Task: estimate the PBE result for a Ta dopant on a W site ($\mathrm{Ta_{W}}$) in double perovskite Ba$_2$MgWO$_6$ (#225) (on 1 of 4 sublattice sites).
Answer: substitution energy E$_{sub}$ -0.18 eV